First-principles data

LiSiB₆ in Cmce, (001) surface plane, terminated by LiB₂ over B, from the bulk band edges by r2SCAN -> E_vac − E_CBM 3.55 eV